First-principles data

formula & system & method & remark & segregation energy at the most stable site, relative to an interstitial site in bulk IrAl (negative = favourable) [eV] \\
\hline
O interstitial at the coincidence-site-lattice interface between IrAl(110) and Ta-terminated TaN(0001) with the WC structure & Γ = 1/1.14 atoms/nm², 9:16 interface supercell, twisted by 5.9°, TaN lattice strained -0.4% and -4.2% & r2SCAN & not checked against measurements; an idealized interface, with no sites tried inside the TaN & -3.63 \\